Computed values

* MgCoGeO<sub>4</sub> (Imma, orthorhombic), neutral vacancy on the O sublattice (next to 1 Co, 1 Ge and 2 Mg), 28-atom cell: BLYP calculated widest band gap in the vicinity of the Fermi level 0.233 eV, calculated occupied-unoccupied gap 0.233 eV
* HfZrTi<sub>2</sub>O<sub>8</sub> (Cmm2, orthorhombic), vanadium incorporated on the Ti sublattice (site 1 of 2), 25% V: PBEsol calculated widest band gap in the vicinity of the Fermi level 1.424 eV, calculated occupied-unoccupied gap 0.033 eV